Computed values

Q: What does PBEsol give for In<sub>3</sub>Ga<sub>2</sub>P<sub>4</sub>Sb (R3m, no. 160)?
A: The heat of formation is -0.17 eV/atom.

Task: estimate the PBEsol result for Mg5TaO6 (C2/m) (remark: doubtful: a missing or small moment may come from starting with too little spin, or none).
Answer: heat of formation -2.26 eV/atom